First-principles data

## GdCo2Ge2 (space group I4/mmm)
PBEsol+U+SOC results
density of states within about 0.4 eV of the Fermi level: 0.705 states/eV per atom
largest spin moment on one atom: 6.894 μB
largest orbital moment on one atom, in size: 0.005 μB

## Ti4Se6TeS (space group P1)
r²SCAN+D3(BJ) results
formation energy: -1.28 eV/atom

## ZrSi3S8 (space group C2/m)
rVV10 results
volume: 20.0 Å³/atom

## GaAlIr12Ta2 (space group I4/mmm)
r²SCAN results
calculated band gap: 0.00 eV

## TaHf (space group Pm-3m), -2.25% biaxial strain in the (001) plane, other dimensions held
HSE06 results
density of states within about 0.2 eV of the Fermi level: 1.545 states/eV per atom
mean Fermi velocity: 4.884 10⁵ m/s
energy relative to the unstrained cell: 15.74 meV/atom
mean in-plane stress, positive in tension: -6.693 GPa

## Bi2CN2O2 (space group P-3m1), +1.2% biaxial strain in the (10-10) plane
r²SCAN results
calculated smallest direct gap: 2.602 eV

## LaPb2TaO6 (space group I4/m)
HSE06 results
calculated band gap: 2.56 eV

## WC2 (space group R-3m)
HSE03 results
calculated band gap: 0.00 eV

## ScTe (space group P63/mmc)
rSCAN results
density of states within about 0.2 eV of the Fermi level: 0.592 states/eV per atom

## Li3NbSeTe3 (space group R3m)
vdW-DF3-opt2 results
electron effective mass: 1.31 m_e

## Ni3GeS4 (space group Pc)
r²SCAN results
formation energy: -0.38 eV/atom

## CdNi6Ta (space group P4/mmm), -3% biaxial strain in the (001) plane
BEEF-vdW results
reflectance at 589 nm: 60.51 %
refractive index at 589 nm: 2.994
extinction coefficient at 589 nm: 3.791
refractive index at 193 nm: 1.250
extinction coefficient at 193 nm: 1.942

## W3CAs (space group Cmcm)
PET-OMAD-S (machine-learned potential) results
remark: without LO-TO splitting
highest zone-center phonon: 856 cm-1

## Pt2SrBaGe6 (space group Amm2)
WC results
remark: doubtful: it includes the strain energy of another functional's geometry
formation energy: -0.71 eV/atom

## Zr6CBi (space group R-3), on the lattice of Zr6CSb
HSE06 results
elastic constant C33: 209.7 GPa
elastic constant C44: 62.36 GPa
Poisson's ratio (Hill average): 0.275
longitudinal speed of sound in a polycrystal: 5.212 km/s
transverse speed of sound in a polycrystal: 2.902 km/s
elastic Debye temperature: 349.6 K

## V4Se7S (space group P3m1), spins ferromagnetic
MS-PBEl results
magnetic moment: 0.36 μB/atom